Calculated properties

Task: estimate the ωB97X-D3(BJ) result for gaseous IrH(chd)⁺ (doublet, cation of: (1,3-cyclohexadiene)hydridoiridium).
Answer: centre-to-ligand Ir–H distance 1.601 Å, minimum center–ligand bond length r(Ir–C) 2.087 Å, maximum Ir–C distance (central atom to ligand) 2.150 Å and H-Ir-chd angle 110 degrees

Task: estimate the ωB97X-D3(BJ) result for the gas-phase ligand exchange Ir(CH2CHCHCH2)Cp + AlH3 → IrH(CH2CHCHCH2) + AlH2Cp.
Answer: length of the newly formed Ir–H bond in the first product 1.64 Å, Mayer bond order of the new Ir-H bond in the first product 0.93, Hirshfeld atomic charge of iridium in product 1 0.12 e, length of the newly formed Al–C bond in the second product 2.23 Å, Al-C Mayer BO (bond formed, product 2) 1.88 and net charge on Al in the second product from Hirshfeld population analysis 0.40 e

Q: What does ωB97X-D3(BJ) give for gaseous IrHF3 (name: trifluorohydridoiridium)?
A: The R_Ir–H is 1.518 Å, the minimum center–ligand bond length r(Ir–F) is 1.862 Å, the maximum Ir–F distance (central atom to ligand) is 1.877 Å, the min ∠F-Ir-F is 89 deg, the ∠(F–Ir–F)_max is 135 deg and the F-Ir-H bond angle (min.) is 90 deg.

Q: What does ωB97X-D3(BJ) give for gaseous IrH3 (name: iridium trihydride)?
A: The centre-to-ligand Ir–H distance is 1.534 Å and the H–Ir–H interatomic angle is 90 deg.